Computed values

Within MS-B86bl, LiTiPtIn (F-43m) is found to have an electron band mass of 2.80 m_e.
ZnBe<sub>2</sub>Hg<sub>2</sub>MgS<sub>6</sub> (Cm) was studied in DFT (PBEsol), where its theoretical energy gap equals 1.42 eV.
Within PBEsol+D3, Si<sub>3</sub>CN<sub>4</sub> (Pm) is found to have an electron band mass of 0.50 m_e.
CoNb<sub>2</sub>Ti<sub>3</sub> (P4/mmm) was studied in DFT (r2SCAN), where its theoretical energy gap equals 0.00 eV.